Calculated properties

PtIrTe$_6$ in R-3, rhombohedral, (11-20)-oriented surface, film 13.1 angstroms in thickness / HSE06 / electron work function 4.62 eV